{"formula": "PbGe2SeTe2", "sg": "Immm", "xc": "GGA-PBEsol", "formation energy from the elements [eV atom⁻¹]": -0.20}
{"formula": "YVNi4 intermetallic", "sg": "F-43m", "xc": "PET-OMat-S (machine-learned potential)", "remark": "not the ground state", "formation energy from the elements [eV atom⁻¹]": -0.17}
{"formula": "C6Si4TaW", "sg": "P3m1", "xc": "GGA-PBEsol", "formation energy from the elements [eV atom⁻¹]": 0.07}
{"formula": "C4H8N2O2S", "sg": "P-1", "xc": "r2SCAN+D4", "formation energy from the elements [eV atom⁻¹]": -0.18}
{"formula": "TlVF8 (thallium vanadium fluoride)", "sg": "Amm2", "xc": "WC", "formation energy from the elements [eV atom⁻¹]": -2.39}
{"formula": "Fe4Co3NiB4 (iron cobalt nickel boride)", "sg": "Amm2", "xc": "r²SCAN", "formation energy from the elements [eV atom⁻¹]": -0.22}
{"formula": "LuBiO3 (lutetium bismuth oxide)", "sg": "R3c", "xc": "GGA-PBEsol", "formation energy from the elements [eV atom⁻¹]": -2.40}
{"formula": "Mo4TiSe8Te2", "sg": "P3m1", "xc": "r2SCAN+rVV10", "formation energy from the elements [eV atom⁻¹]": -0.57}
{"formula": "Hg2CdTe3 (mercury cadmium telluride)", "sg": "P-3m1", "xc": "LDA", "formation energy from the elements [eV atom⁻¹]": -0.15}
{"formula": "BPZr2", "sg": "Cmcm", "xc": "r²SCAN", "formation energy from the elements [eV atom⁻¹]": -1.03}
{"formula": "TiGe2", "sg": "I4/mmm", "xc": "GGA-PBEsol", "formation energy from the elements [eV atom⁻¹]": -0.35}
{"formula": "PtRuNiSi3 (platinum ruthenium nickel silicide)", "sg": "Pm", "xc": "SevenNet-0 (machine-learned potential)", "remark": "doubtful: it relaxed to a cell whose proportions differ from the given one's by over 8%", "formation energy from the elements [eV atom⁻¹]": -0.54}